{"compound": "Fe2RhAu", "space_group": "P4/mmm, No. 123", "method": "HSE06", "remark": "doubtful: the cells may be in different spin or electronic states, so their differences needn't come from the stated change", "D(E) averaged from about 0.4 eV below to about 0.4 eV above EF [states/eV per atom]": 0.422, "spin polarization near the Fermi level [%]": -60.54, "highest spin moment of any atom [Bohr magnetons]": 3.493}
{"compound": "Cr2MoAu12", "space_group": "I4/m, No. 87", "method": "PBEsol", "D(E) averaged from about 0.4 eV below to about 0.4 eV above EF [states/eV per atom]": 0.615, "spin polarization near the Fermi level [%]": 48.24, "highest spin moment of any atom [Bohr magnetons]": 3.459, "ΔE_mix vs. I4/m CrAu4 and I4/m MoAu4 [meV atom⁻¹]": -22.08}
{"compound": "Ni2CuAl", "space_group": "I-4m2, No. 119", "method": "r2SCAN", "D(E) averaged from about 0.4 eV below to about 0.4 eV above EF [states/eV per atom]": 0.664}
{"compound": "Ir2Si", "space_group": "Pnma", "system": "Li substituting for Si, 1 in 8", "method": "r2SCAN", "D(E) averaged from about 0.4 eV below to about 0.4 eV above EF [states/eV per atom]": 0.442}
{"compound": "Ba2ZnAl2", "space_group": "C2/m, No. 12", "method": "PBEsol", "D(E) averaged from about 0.4 eV below to about 0.4 eV above EF [states/eV per atom]": 0.777}
{"compound": "rock-salt GaAs", "method": "BLYP", "D(E) averaged from about 0.4 eV below to about 0.4 eV above EF [states/eV per atom]": 0.516}
{"compound": "SrMgZn2Ge2", "space_group": "P-3m1, No. 164", "system": "neutral Ge-site vacancy, supercell size: 24 atoms", "method": "HSE06", "D(E) averaged from about 0.4 eV below to about 0.4 eV above EF [states/eV per atom]": 0.178}
{"compound": "Hf3SSe3Te2", "space_group": "P3m1, No. 156", "system": "Cl incorporated on the S sublattice, 1 of 4 replaced", "method": "TM", "D(E) averaged from about 0.4 eV below to about 0.4 eV above EF [states/eV per atom]": 0.272}
{"compound": "Zr4Mo4CN7", "space_group": "Pm, No. 6", "method": "HSE12s", "D(E) averaged from about 0.4 eV below to about 0.4 eV above EF [states/eV per atom]": 0.317}
{"compound": "VCo2Si3", "space_group": "R3m, No. 160", "system": "Mn incorporated on the Co sublattice (next to 5 Si and 3 V), 1 of 8 replaced", "method": "r2SCAN", "D(E) averaged from about 0.4 eV below to about 0.4 eV above EF [states/eV per atom]": 0.594}
{"compound": "SrHgSn", "space_group": "Cmc21", "system": "neutral C interstitial, 24-atom cell", "method": "vdW-DF3-opt1", "remark": "doubtful: the cells may differ in a second way, such as a distortion that only some of them made, so their differences needn't come from the stated change", "D(E) averaged from about 0.4 eV below to about 0.4 eV above EF [states/eV per atom]": 0.344}
{"compound": "HfFeAuSi2", "space_group": "I-4m2, No. 119", "method": "r2SCAN", "D(E) averaged from about 0.4 eV below to about 0.4 eV above EF [states/eV per atom]": 0.505}
{"compound": "RuCo5Cu2", "space_group": "P-6m2, No. 187", "method": "PBEsol", "D(E) averaged from about 0.4 eV below to about 0.4 eV above EF [states/eV per atom]": 1.013, "spin polarization near the Fermi level [%]": -34.29, "Hill shear modulus [GPa]": 85.73, "Young's modulus (Voigt–Reuss–Hill average) [GPa]": 228.5, "stiffness matrix element C11 [GPa]": 361.9, "stiffness matrix element C12 [GPa]": 212.2}
{"compound": "SrIrRh2Ga4", "space_group": "R-3m, No. 166", "system": "neutral Sr-site vacancy, supercell size: 32 atoms", "method": "r2SCAN+D3(BJ)+SOC", "D(E) averaged from about 0.4 eV below to about 0.4 eV above EF [states/eV per atom]": 0.341}
{"compound": "1T-PdS2", "space_group": "P-3m1", "method": "HSE06+D3(BJ)", "D(E) averaged from about 0.4 eV below to about 0.4 eV above EF [states/eV per atom]": 0.189}
{"compound": "LaFe4Al8", "space_group": "I4/mmm", "method": "PBEsol", "D(E) averaged from about 0.4 eV below to about 0.4 eV above EF [states/eV per atom]": 0.630, "spin polarization near the Fermi level [%]": -31.76, "highest spin moment of any atom [Bohr magnetons]": 1.513}
{"compound": "MgNiIn5", "space_group": "P4/mmm", "method": "vdW-DF3-opt2", "D(E) averaged from about 0.4 eV below to about 0.4 eV above EF [states/eV per atom]": 0.441}
{"compound": "ordered Hf0.25Zr0.5Ti0.25N", "space_group": "P-6m2, No. 187", "method": "HSE06", "D(E) averaged from about 0.4 eV below to about 0.4 eV above EF [states/eV per atom]": 0.219}
{"compound": "RuCo2Cu", "space_group": "P4/mmm", "system": "neutral Ru vacancy, 32-atom cell", "method": "r2SCAN", "D(E) averaged from about 0.4 eV below to about 0.4 eV above EF [states/eV per atom]": 0.621, "spin polarization near the Fermi level [%]": -33.48, "total spin moment ms of the cell [Bohr magnetons]": 44.37, "highest spin moment of any atom [Bohr magnetons]": 2.124}
{"compound": "CoPTe", "space_group": "Pmn21, No. 31", "method": "r2SCAN", "D(E) averaged from about 0.4 eV below to about 0.4 eV above EF [states/eV per atom]": 0.207}
{"compound": "Pt3Bi2Se2", "space_group": "I213, No. 199", "method": "r2SCAN", "D(E) averaged from about 0.4 eV below to about 0.4 eV above EF [states/eV per atom]": 0.241}
{"compound": "La18Ir3Co2Ni", "space_group": "P-1, No. 2", "method": "SG4", "D(E) averaged from about 0.4 eV below to about 0.4 eV above EF [states/eV per atom]": 1.185}
{"compound": "RhPt6Au", "space_group": "P4/mmm, No. 123", "system": "neutral Au-site vacancy, supercell size: 32 atoms", "method": "PBEsol", "D(E) averaged from about 0.4 eV below to about 0.4 eV above EF [states/eV per atom]": 1.461}
{"compound": "PtNi2Sn4", "space_group": "R-3m, No. 166", "system": "neutral Sn-site vacancy (10-fold site), supercell size: 28 atoms", "method": "HISS", "D(E) averaged from about 0.4 eV below to about 0.4 eV above EF [states/eV per atom]": 0.286}
{"compound": "Ti2NbMn3", "space_group": "P4/mmm", "method": "r2SCAN", "D(E) averaged from about 0.4 eV below to about 0.4 eV above EF [states/eV per atom]": 0.987}
{"compound": "IrSn", "space_group": "P-3m1", "method": "HSE12", "D(E) averaged from about 0.4 eV below to about 0.4 eV above EF [states/eV per atom]": 0.282}
{"compound": "FePd4CoPt3", "space_group": "Cm, No. 8", "method": "PBEsol", "D(E) averaged from about 0.4 eV below to about 0.4 eV above EF [states/eV per atom]": 1.103, "spin polarization near the Fermi level [%]": -32.57, "highest spin moment of any atom [Bohr magnetons]": 3.189, "ΔE_mix vs. C2/m FePd4Pt4 and C2/m FePd4Co4 [meV atom⁻¹]": 0.598}
{"compound": "ordered CaIrGe0.5Si0.5", "space_group": "P4mm, No. 99", "system": "neutral Ir-site vacancy, supercell size: 24 atoms", "method": "TM", "D(E) averaged from about 0.4 eV below to about 0.4 eV above EF [states/eV per atom]": 0.505}
{"compound": "BaPt4In", "space_group": "F-43m, No. 216", "system": "neutral In-on-Ba antisite, supercell size: 24 atoms", "method": "TASK", "D(E) averaged from about 0.4 eV below to about 0.4 eV above EF [states/eV per atom]": 0.384}
{"compound": "AuCuInSn3", "space_group": "P3m1, No. 156", "system": "Bi incorporated on the Sn sublattice (site 4 of 6), 1 of 18 replaced", "method": "LDA", "D(E) averaged from about 0.4 eV below to about 0.4 eV above EF [states/eV per atom]": 0.385}
{"compound": "Ba2CaMg3", "space_group": "P4/mmm, No. 123", "system": "Sr incorporated on the Ca sublattice, 1 of 4 replaced", "method": "HISS", "D(E) averaged from about 0.4 eV below to about 0.4 eV above EF [states/eV per atom]": 0.803}
{"compound": "C54 TiSi2", "space_group": "Fddd", "method": "LDA (VWN)", "D(E) averaged from about 0.4 eV below to about 0.4 eV above EF [states/eV per atom]": 0.369}